Computed values

crystal; symmetry; system; functional; remark; ²⁹Si isotropic hf coupling (A_xx + A_yy + A_zz)/3 [MHz]; anisotropic ²⁹Si hyperfine constant b (A∥ = a + 2b) [MHz]
4H-carborundum; P6_3mc; osmium dopant on a silicon site, 4H polytype, charge -1, spin 1/2, on the hexagonal site of Si, about Cs symmetry, nucleus: Si with 4 C at 1.88 to 1.90 Å, 3.09 Å from the atom with the most spin, mean of 2 alike; DD-PBE0 on HSE06 geometries; the isotropic part lacks core polarization; -12.9; -0.90
diamond cubic elemental silicon; -; oxygen interstitial defect paired with tellurium at a substitutional site, charge +1, spin 1/2, about Cs symmetry, nucleus: Si with 4 Si at 2.35 to 2.36 Å, 3.63 Å from the atom with the most spin, mean of 2 alike; PBEsol on HSE06 geometries; "probably depends on the cell's size; rough, as it's sensitive to the k-mesh; the isotropic part lacks core polarization"; -12.5; -0.44